Computed values

## Cl-terminated Si(100)-(2×1) (one Cl per dimer atom), recoil ejection of Cl from the surface, kick 25° from the outward normal at a random open azimuth to the Cl atom, which has 1 Cl-Si bond to the surface and is outermost, 1.18 nm² cell at 0 K
RPBE on r²SCAN geometries results
remark: the same calculation in r2SCAN missed its lab check on differences between elements' cohesive energies
unrelaxed removal energy of neutral Cl (all atoms fixed): 3.78 eV